DFT results

In2S3 in C2/m
functional: GGA-PBEsol
lowest zone-center optical phonon frequency (negative if imaginary): 45.90 cm⁻¹
κ_l,avg (300 K): 1.245 W/(m·K)
orientation-averaged phonon thermal conductivity at 300 K for isotopically pure material: 1.246 W/(m·K)

LiSe8 in C2, #5
functional: GGA-PBEsol
lowest zone-center optical phonon frequency (negative if imaginary): 28.53 cm⁻¹

FeGa2Si in P63/mmc, #194, (0001) biaxial strain, ε = -1.2%
functional: HSE06 hybrid DFT
lowest zone-center optical phonon frequency (negative if imaginary): 107.5 cm⁻¹

Cs3K2AuSb2 in R-3m, +2.4% biaxial strain in the (0001) plane
functional: r2SCAN meta-GGA
lowest zone-center optical phonon frequency (negative if imaginary): 30.60 cm⁻¹
average electronic part of the relative permittivity: 6.231
direction-averaged n(0): 2.496

CrB-type ScSi in Cmcm, #63
functional: GGA-PBEsol
lowest zone-center optical phonon frequency (negative if imaginary): 187.6 cm⁻¹

KInO2 in P63/mmc, #194
functional: r2SCAN+D3(BJ)-ATM
lowest zone-center optical phonon frequency (negative if imaginary): 55.44 cm⁻¹
average electronic part of the relative permittivity: 3.597
direction-averaged n(0): 1.897
optical anisotropy Δn (n_e − n_o): -0.161

LiO8 in Cm, #8, at 1.5 GPa
functional: GGA-PBEsol
lowest zone-center optical phonon frequency (negative if imaginary): -37.70 cm⁻¹

Zr4AuZn3 in P4/mmm, #123
functional: GGA-PBEsol
lowest zone-center optical phonon frequency (negative if imaginary): 54.25 cm⁻¹

CdSeO4 in Pmn21
functional: GGA-PBEsol
lowest zone-center optical phonon frequency (negative if imaginary): 63.75 cm⁻¹
κ_l,avg (300 K): 1.565 W/(m·K)
orientation-averaged phonon thermal conductivity at 300 K for isotopically pure material: 1.570 W/(m·K)

In4NP2As in R3m, #160
functional: GFN1-xTB (tight binding)
lowest zone-center optical phonon frequency (negative if imaginary): 19.79 cm⁻¹

Y6NbS12 in R-3, #148
functional: MACE-MPA-0 (machine-learned potential)
lowest zone-center optical phonon frequency (negative if imaginary): -107.8 cm⁻¹

Ir2AuZn3 in Cmmm, #65
functional: HISS
lowest zone-center optical phonon frequency (negative if imaginary): 76.81 cm⁻¹

Ta2Co3Cu in R-3m, #166
functional: HSE06 hybrid DFT
lowest zone-center optical phonon frequency (negative if imaginary): -52.22 cm⁻¹

PtAl5 in P-3m1, #164
functional: vdW-DF-cx
lowest zone-center optical phonon frequency (negative if imaginary): 70.63 cm⁻¹

MgTiRu2 in P4/mmm, #123
functional: GGA-PBEsol
lowest zone-center optical phonon frequency (negative if imaginary): 140.0 cm⁻¹
ρ_ab (phonon-limited, 300 K): 14.63 μΩ-cm
phonon contribution to the c-axis resistivity at 300 K: 18.85 μΩ-cm
e-ph coupling constant: 0.518
electronic mean free path at T = 300 K: 5.322 nm

AsSeCl in P3m1, #156, at 2 GPa
functional: rVV10
lowest zone-center optical phonon frequency (negative if imaginary): 110.5 cm⁻¹